Computed values

We ran r2SCAN on the nickel tin arsenide NiSnAs [P21/c, No. 14] and found that its ħω_p is 2.43 eV, its root-mean-square Fermi velocity is 4.67 ×10⁵ m/s, its ρ_0λ product is 42.6 ×10⁻¹⁶ Ω m², its minimum plasma frequency is 2.00 eV, its ħω_p (max) is 3.05 eV and its resistivity scaling figure of merit ρλ for the best axis is 29.1 ×10⁻¹⁶ Ω m².
When Sc2Mg3Cu4 [P-3m1] is calculated with r2SCAN, the ħω_p is 4.72 eV, the root-mean-square Fermi velocity is 5.01 ×10⁵ m/s, the ρ_0λ product is 12.0 ×10⁻¹⁶ Ω m², the minimum plasma frequency is 4.66 eV, the ħω_p (max) is 4.74 eV and the resistivity scaling figure of merit ρλ for the best axis is 11.9 ×10⁻¹⁶ Ω m².